Computed values

r2SCAN+D3(BJ) predicts that PtHf2Se3STe2 [Cm] has an a of 19.01 Å, a lattice parameter b of 3.796 Å, a lattice constant c of 6.305 Å, a density of 7.862 g/cm^3, an avg. NN distance rNN of 2.579 Å and a cell angle beta (conventional cell) of 91.92 degrees.